r²SCAN gives Cu6GaSn in Pmm2 a Fermi-level density of states of 0.28 per eV per atom.
r²SCAN predicts that Ca2Au3Ga in Cm has a Bader partial charge averaged over Ca sites of 1.44 e, a Bader partial charge averaged over Au sites of -1.00 e and a Bader partial charge averaged over Ga sites of 0.13 e.